Calculated properties

## Au2YCa in P4/mmm
DFT (r2SCAN) results
bare intraband plasma frequency ħω_p: 6.12 eV
minimum Drude plasma frequency over polarization directions: 6.05 eV
lowest plasmon excitation energy: 11.12 eV
−Re(ε)/Im(ε) at a wavelength of 633 nm: 1.2
solar absorptance of an opaque sample: 34 %
daylight transmittance of a 10 nm film: 61 %

## Al3FeLa3Ge2 in P-62m
DFT (r2SCAN) results
electric field gradient Vzz at Al: -2.23 ×10²¹ V/m²
ηQ(Al): 0.10
abs(CQ) for Al: 7.90 MHz
maximum aluminum nuclear quadrupole resonance (NQR) frequency: 2.36 MHz
electric field gradient Vzz at Ge: -11.9 ×10²¹ V/m²
ηQ(Ge): 0.00